compound, system, method, remark, Zn 2p3/2 binding energy shift relative to the substrate peak [eV]
wurtzite ZnO(10-10) bearing 11.9 F per nm² after fluorination, "surface Zn atom (bonded to 3 F and O, and to Cl of the adsorbate; 1.4 Å below the adsorbate-free surface's top heavy atom) beside intact adsorbed HfCl4, coverage 0.75 per nm²", PBEsol ΔSCF on r2SCAN+rVV10 geometries, "its lab check passed, but had no case like this; the surface is metastable, as it has a lower form; at best metastable, as a reacted form is lower; a bond of the surface opens", 0.38